DFT results

Crystal, Space group, Case, Method, Remark, Isotropic HFCC of ²⁹Si [MHz], Anisotropic HF interaction constant b for ²⁹Si (defined by A∥ = a + 2b) [MHz]
4H-SiC, -, "Ti interstitial defect (Ti_i), 4H polytype, charge +3, spin 1/2, about Cs symmetry, nucleus: Si with 4 C at 1.77 to 2.13 Å and 1 Ti at 2.23 Å, 2.23 Å from the atom with the most spin", r2SCAN on HSE06 geometries, a mean over unlike nuclei or directions; the isotropic part lacks core polarization, -7.09, -5.36
diamond cubic Si, -, "Sb–Zn defect pair (SbSi–ZnSi), charge 0, spin 1/2, about Cs symmetry, nucleus: Si with 4 Si at 2.36 to 2.37 Å, 3.81 Å from the atom with the most spin, mean of 2 alike", hybrid DFT (HSE06), probably depends on the cell's size; the isotropic part lacks core polarization, -10.8, -4.41
beta-Si3N4, -, "Al–O defect pair (Al_Si–O_i), charge 0, spin 1/2, about C1 symmetry, nucleus: Si with 4 N at 1.70 to 1.78 Å, 2.43 Å from the atom with the most spin", PBEsol on HSE06 geometries, the isotropic part lacks core polarization, 1.99, -0.47
Si2N2O, Cmc21, "vacancy of O next to a vacancy of Si, charge -1, spin 1/2, about C1 symmetry, nucleus: Si with 3 N at 1.63 to 1.78 Å and 1 O at 1.67 Å, 4.45 Å from the atom with the most spin", hybrid DFT (HSE06), the isotropic part lacks core polarization, -8.93, -1.20
zinc-blende SiGe, F-43m, "vacancy of Si, an ordered alloy, charge -1, spin 3/2, about Td symmetry, nucleus: Si with 4 Ge at 2.40 to 2.42 Å, 2.42 Å from the atom with the most spin, mean of 12 alike", PBEsol on HSE06 geometries, the isotropic part lacks core polarization, -6.59, -1.73
alpha-quartz SiO2, "P3221, no. 154", "Al at the Si position (AlSi), charge 0, spin 1/2, about C1 symmetry, nucleus: Si with 4 O at 1.60 to 1.62 Å, 3.99 Å from the atom with the most spin", hybrid DFT (HSE06), "HSE06, which gave the structure, may spread the hole too far; the isotropic part lacks core polarization", 6.95, -0.65